## BaLu2F8 (C2/m)
r2SCAN shifted to the HSE06 gap results
onset of direct absorption at 1 per μm: 9.82 eV
calculated onset above band gap: 0.37 eV
onset of direct absorption at 10 per μm: 10.24 eV
direct absorption at 589 nm: 0.00 per μm
efficiency of an ideal solar cell 0.5 μm thick by direct absorption: 0.0 %

## Ni4Hf2ScGe4 (Immm, No. 71)
r2SCAN results
volume: 14.8 Å³ per atom

## OsPaMg2O8 (Cmmm, No. 65)
HSE06 results
calculated band gap: 1.41 eV

## GaZn3Pt12 (P4/mmm, No. 123)
r2SCAN results
wavelength (dip in reflectance): 660 nm
reflectance (dip in reflectance): 58 %

## Bi2Ni2Sr (P2_1/m, No. 11)
HSE06 results
calculated band gap: 0.00 eV

## Ni3K2Se4 (Fddd, No. 70)
r2SCAN results
elastic constant (C44): 9.2 GPa
elastic constant (C55): 7.5 GPa
elastic constant (C66): 12.6 GPa

## AuCsS3 (C2/c, No. 15)
r2SCAN+rVV10 results
mean Bader basin volume (Cs): 36.1 Å³
mean Bader basin volume (Au): 28.1 Å³
mean Bader basin volume (S): 25.5 Å³

## Mg4Ag (R-3m)
r2SCAN results
electrons per atom (filled shells, Ag 4d): 9.9
band centre from the Fermi level (filled shells, Ag 4d): -5.22 eV